When one F atom replacing one O atom in a-InGaZnO4 at a reduced density of 5.53 g/cm³ (at an O site originally bonded to Ga at 1.81 Å, Zn at 1.92 Å, In at 2.13 Å) is calculated with HSE06 (relaxed in HSE06) (remark: a learned potential made the glass; not checked against measurements; one site in one model), the O vacancy filling energy relative to ½F2 (q = 0 empty, q = +1 filled, EF at the CBM, negative if exothermic) is -3.73 eV and the O vacancy filling energy relative to ½F2 (q = +2 empty, q = +1 filled, EF at the CBM, negative if exothermic) is -4.96 eV.